According to r²SCAN, intermetallic W₃TaNb₂Pt₆ in #12 has a cell volume per atom of 16 Å³ per atom.
According to r²SCAN, the (1 0 0) face of RuFeSi (ruthenium iron silicide) in #63 (thickness t = 5.7 Å) has a work function of 4.9 eV.
According to rev-vdW-DF2, CuIn2Sn2 in C2/c has a DOS within ~0.4 eV of EF of 0.424 states/eV per atom.
According to r²SCAN, PdSi₃P₂ in #1 has an E_f of -0.3 eV per atom.